First-principles data

compound	system	functional	shortest Co–Co bond length [Å]	max. Co-Co bond distance [Å]	bond length between surface Co and adsorbate N [Å]
bare Co(0001)	surface Co atom (bonded to 9 Co, and to N of the adsorbate; 0.2 Å above the adsorbate-free surface's top heavy atom) beside intact adsorbed 1,2,4-triazole, coverage 1.19 per nm²	r2SCAN+rVV10	2.48	2.53	2.01